Simulation summary

PBEsol ΔSCF on r2SCAN+rVV10 geometries run on pristine AlN(10-10), surface Al atom (bonded to 3 N, and to F of the adsorbate; 0.2 Å above the adsorbate-free surface's top heavy atom) beside reacted MoF6 (split into F4Mo (on Al and N) and 2 × F (on Al)), surface coverage 1.08 nm⁻² (remark: its lab check passed, but had no case like this; its calibration, in a metal, may not carry over; other products may be lower) finished: Al 2p3/2 core-level binding energy (CLBE, from the surface's pre-adsorption vacuum level, aligned to one measured peak) = 77.29 eV